According to vdW-DF2, TaCl₅/Ir(111), clean surface (coverage 0.98 per nm², intact) has a shortest bond length between an Ta atom of the adsorbate and an Ir atom of the surface of 2.56 Å.